DFT results

At the PBEsol+D3(BJ) level, strontium incorporated on the lanthanum sublattice (Sr_La) in LaAlTe3 (space group I-4m2) (1 of 5 replaced) (remark: doubtful: it includes the strain energy of another functional's geometry) shows a ΔE_sub of 0.3 eV.
According to WC, antimony incorporated on the titanium sublattice (Sb_Ti) in RbKTiCl6 (space group F-43m) (1 of 4 replaced) (remark: doubtful: it includes the strain energy of another functional's geometry) has a ΔE_sub of 5.0 eV.
According to GGA-PBE, arsenic incorporated on the phosphorus sublattice (As_P) (site 1 of 4) in InGa3P4 (space group R3m) (1 of 16 replaced) (remark: doubtful: it includes the strain energy of another functional's geometry) has a ΔE_sub of 0.3 eV.
At the DFT-LDA level, magnesium incorporated on the antimony sublattice (Mg_Sb) (site 2 of 2) in GeSb2Te4 (space group R3m) (1 of 8 replaced) (remark: doubtful: it includes the strain energy of another functional's geometry) shows a ΔE_sub of -1.6 eV.